[r2SCAN] grain-boundary diffusion of C in the fcc Ir Σ5 (001) twist boundary (remark: this method missed its lab check): energy change on segregation from the lowest-energy site in bulk Ir (negative if energetically favourable) = -1.21 eV